compound & symmetry & functional & net moment [μB per atom] \\
\hline
orthorhombic Ag2 S4 Si1 Tl2 & Fddd & r2SCAN+rVV10 & 0.00 \\
Ta3C2 & P-3m1 & r2SCAN & 0.00 \\
tetragonal Be1 Mg1 O2 & P-4m2 & r2SCAN & 0.00 \\
tetragonal Ge1 N2 Sr1 & I-42d & HSE06 & 0.00 \\
monoclinic (C2H6SBr)2(TeBr6) & P2_1/c & r2SCAN+D4 & 0.00 \\
Cr3V2O10 & P21/c & r2SCAN+U & 0.53 \\
NaAg2F3 & R-3m & r2SCAN & 0.00 \\
orthorhombic Al1 Na3 P2 & Ibam & r2SCAN & 0.00 \\